At the r2SCAN level, an O atom (bonded to 1 In, 1 Ga and 1 Zn; to 1 In, 1 Ga and 2 Zn without the defect; 1.86 Å from the defect) at interstitial H (charge -1; as a hydroxyl; nearest metals Ga at 2.2 Å, Zn at 2.4 Å, Ga at 2.4 Å, In at 2.9 Å and Ga at 3.0 Å) in InGaZnO4 with an amorphous structure (remark: not checked against measurements; a learned potential made the glass; metals trap two of the electrons, and in HSE06 such forms are almost never as stable as charge +1; includes a lasting rearrangement of the glass; without the cell's charged background, about 0.2 eV higher per unit of positive charge; with the core hole its sign may differ) shows an initial-state contribution to the O 1s binding energy shift from the average over O atoms in the defect-free film of -0.35 eV and an initial-state O 1s core-level shift (CLS) from the same atom's binding energy in the pristine structure of -0.46 eV.